PBEsol run on MgGeN2 in #156, neutral N vacancy (V_N) (next to 3 Ge and 1 Mg), biaxial ε∥ = +2%, (0001) plane in the ordered lattice's basis, cell size 36 atoms finished: mean outward shift of the defect site's first shell of neighbours = 0.013 Å, largest shift of a host atom = 0.067 Å
PBE run on Pb2SSe in R-3m, neutral S-on-Pb antisite, 28-atom cell finished: mean outward shift of the defect site's first shell of neighbours = 0.008 Å, largest shift of a host atom = 0.446 Å
PBEsol run on Si4CGe3 in Amm2, neutral Ge-on-Si antisite (next to 4 Ge), 32-atom cell finished: mean outward shift of the defect site's first shell of neighbours = 0.040 Å, largest shift of a host atom = 0.045 Å
PBEsol run on GeSi5N8 in I-4, neutral N vacancy (next to 1 Ge and 2 Si), 28-atom cell finished: mean outward shift of the defect site's first shell of neighbours = -0.092 Å, largest shift of a host atom = 0.343 Å
PBE+D3(BJ) run on WMoSe2Te2 in P3m1, neutral Mo vacancy, 24-atom cell finished: mean outward shift of the defect site's first shell of neighbours = -0.073 Å, largest shift of a host atom = 0.123 Å
PBEsol run on BaSrCl4 in P4/mmm, neutral Ba vacancy, 24-atom cell finished: mean outward shift of the defect site's first shell of neighbours = 0.039 Å, largest shift of a host atom = 0.050 Å
PBE run on MgZn2O3 in #4, neutral Zn vacancy (V_Zn) (site 2 of 2), periodic cell with 24 atoms finished: mean outward shift of the defect site's first shell of neighbours = 0.180 Å, largest shift of a host atom = 0.211 Å
PBEsol run on CdSe in #36, neutral Se vacancy (V_Se), (11-20)-oriented, in-plane biaxial strain of -0.8%, supercell size 32 atoms finished: mean outward shift of the defect site's first shell of neighbours = -0.338 Å, largest shift of a host atom = 0.736 Å
PBEsol run on Nb2W3Mo2 in #160, neutral W on the Mo site (W_Mo) (next to 4 Nb and 4 W), periodic cell with 28 atoms finished: mean outward shift of the defect site's first shell of neighbours = 0.004 Å, largest shift of a host atom = 0.007 Å
r2SCAN+D3(BJ) run on SnPt2Se6 in #164, neutral Sn vacancy (V_Sn), periodic cell with 36 atoms finished: mean outward shift of the defect site's first shell of neighbours = -0.049 Å, largest shift of a host atom = 0.258 Å
LDA run on InGaN2 in P3m1, neutral In-on-Ga antisite, 36-atom cell finished: mean outward shift of the defect site's first shell of neighbours = 0.156 Å, largest shift of a host atom = 0.158 Å
PBEsol run on GaAl3N4 in #6, neutral N vacancy (V_N) (site 1 of 4), periodic cell with 32 atoms finished: mean outward shift of the defect site's first shell of neighbours = -0.028 Å, largest shift of a host atom = 0.056 Å